Calculated properties

When rutile PdO2 is calculated with r²SCAN+rVV10//rev-vdW-DF2 (remark: not checked against measurements; counts from a falsely ferromagnetic state of an element; has imaginary modes; open d shells are described poorly without a U), the E_f is -0.45 eV/atom.
When VF4 [P21/c] is calculated with r²SCAN+rVV10//rev-vdW-DF2 (remark: not checked against measurements; has imaginary modes; open d shells are described poorly without a U), the E_f is -3.14 eV/atom. Measurements on it find a formation enthalpy of -1343 kJ/mol (298 K).